Calculated properties

r2SCANh run on BeCuAuSiSe4 (I-4, tetragonal) (remark: doubtful: the cell and its end members may not have kept one structure) finished: energy of mixing from BeCu2SiSe4 and BeAu2SiSe4 in the I-42m structure = 6.451 meV/atom